DFT results

1. YMn4Si2 (Cmmm), (110) surface, 14.7 Å film: r2SCAN mean density of states in a window of roughly ±0.2 eV centred on E_F 0.761 states/eV per atom
2. Fe2AgS3 (P21/c): PBEsol (remark: doubtful) calculated electronic band gap 0.00 eV
3. MgZrRhIn (F-43m), (110) surface, 7.0 Å film: r2SCAN surface energy γ 1.44 J m⁻²
4. SnGeSeTe (Cc), (010) surface, 12.6 Å film: PBEsol electron affinity 4.22 eV
5. Ti2Ni (I4/mcm), neutral Ni vacancy, 24-atom cell, Ni-rich: PBEsol energy of formation 2.16 eV
6. CrPt2Pd (P4/mmm): r2SCAN a 3.894 Å, c lattice constant 3.886 Å
7. CeOsSi3 (I4mm), (100) surface, 8.3 Å film: r2SCAN surface energy γ 1.56 J m⁻²
8. Ge3Si (P21/m), (001) surface, 13.0 Å film, hydrogen-capped: PBEsol ionization potential 4.32 eV
9. In2Al3P5 (I-4m2), neutral point defect V_P (next to 2 Al and 2 In), 30-atom cell: HSE06 calculated widest DOS gap near the Fermi level E_F 1.302 eV, calculated energy gap between occupied and unoccupied states 0.000 eV
10. Nb2VSi2 (P4/mbm), neutral point defect Vac_Nb, 30-atom cell, from the pure elements: PBEsol energy of formation 2.82 eV
11. La6RuNi4Al3Sn (P-6m2), neutral point defect Ru_Al, 30-atom cell, from the pure elements: r2SCAN energy of formation 0.93 eV
12. CrCo2Ga (P4/mmm), neutral point defect H_i, 32-atom cell, from the pure elements: HSE06 (remark: doubtful: it includes the strain energy of another functional's geometry) energy of formation -0.25 eV